Simulation summary

compound & space group & case & method & remark & result \\
\hline
NiMn4O5 & R-3m & - & r2SCAN+U & - & density 5.64 g/cm³; formation energy with respect to competing phases 17 meV/atom \\
orthorhombic CuTa2HS4 & Pmma, no. 51 & - & HSE06+D3 & - & calculated E_g 1.06 eV \\
cubic BaHg & Pm-3m, no. 221 & - & r2SCAN+rVV10, from the optical spectrum & - & free-carrier plasma frequency ω_p 5.13 eV \\
CuGe2SbTe4 & R3m & - & DFT-r2SCAN & - & net spin moment 0.00 μB/atom \\
tetragonal Ti3SnO8 & P-4m2, no. 115 & - & r2SCAN+U & - & average volume per atom 12.1 Å3/atom \\
orthorhombic Cs3YBiSb & Pccm, no. 49 & - & DFT-HSE06 & - & calculated E_g^dir 1.03 eV; calculated electronic band gap E_g with SOC included 0.81 eV \\
orthorhombic Na4AgAlTe4 & Pbca, no. 61 & temperature: 300 & r2SCAN+rVV10 & - & 4ph scattering rate Γ_4ph normalised by the total rate for heat-carrying modes at 300 K (BTE with r2SCAN force constants) 16.1 %; phonon mean-free-path at a normalised accumulated thermal conductivity of 0.5 at 300 K (Peierls–Boltzmann equation, r²SCAN) 13.6 nm \\
monoclinic CsScIBr3 & P2_1/c, no. 14 & - & DFT-HSE06 & - & ΔE_f -1.87 eV atom⁻¹ \\
hexagonal Ti3Nb2C3N2 & P6_3mc, no. 186 & - & r2SCAN with the coupling to phonons & - & γ (r2SCAN, with SOC correction if any) 11.22 mJ/(mol K²) \\
Rb3Cu2ZnF9 & Cmcm & - & DFT-HSE06 & - & calculated E_g 4.26 eV \\
hexagonal ordered Ta0.5Nb0.5S2 & P-6m2, no. 187 & - & vdW-DF-cx & - & net spin moment 0.00 μB/atom \\
Ti4O3NF4 & P4/mmm & - & r2SCAN, from the optical spectrum & - & free-carrier plasma frequency ω_p 2.79 eV \\
hexagonal Cs2KBi & P6_3/mmc, no. 194 & - & HSE06+D3 & - & calculated E_g^dir 0.73 eV; density 4.38 g/cm³; formation energy with respect to competing phases 29 meV/atom \\
LaAg8Al4 & I4/mcm & - & DFT-PBEsol & - & calculated E_g 0.00 eV \\
orthorhombic AlSbO4 (aluminium antimonate) & Cmm2, no. 35 & gap: G0W0, wavelength: 589, thickness: 500 & r2SCAN with independent particles and G0W0's gap, at 589 nm & - & refractive index n at 589 nm (below the direct band gap) 1.84; birefringence at 589 nm (if below the direct band gap) 0.079 \\
monoclinic Bi2MnTiO6 & Pc, no. 7 & - & r2SCAN+U & - & average volume per atom 13.2 Å3/atom \\
tetragonal AlAsO4 (aluminum orthoarsenate) & I4_1md, no. 109 & (1 0 0) slab & DFT-r2SCAN & - & VBM depth below vacuum 8.13 eV \\
InGeTe2 & P21/c & (011) surface & r2SCAN+rVV10 & - & surface energy γ 0.28 J/m^2 \\
rhombohedral ZnMoN2 & R3m, no. 160 & - & rev-vdW-DF2 & - & average volume per atom 10.5 Å3/atom \\
cubic KHgZnF6 & F-43m, no. 216 & - & DFT-r2SCAN & - & bulk modulus B_0 79 GPa \\
rhombohedral Sc3IrO6 & R-3, no. 148 & - & the Bethe-Salpeter equation (on r2SCAN's bands) & - & BSE binding energy of the lowest singlet exciton 1.363 eV; singlet–triplet energy gap ΔE_ST 407.4 meV; f_osc (first bright exciton, optimal polarization) 0.5 per nm³; total oscillator strength f_tot of the first bright exciton 0.15 per nm³; E(first non-dark singlet) − E(S_1) 1050 meV; energy offset ΔE of the lowest optically bright exciton from the lowest singlet state 1179 meV \\
β-HfB2O5 & - & - & DFT-r2SCAN & - & net spin moment 0.00 μB/atom \\
Dy2Ni2Sb & P4/mbm & - & DFT-r2SCAN & 4f levels left out & calculated E_g 0.00 eV \\
orthorhombic ZrGeO4 (zirconium orthogermanate) & Cmmm, no. 65 & - & DFT-HSE06 & - & net spin moment 0.00 μB/atom \\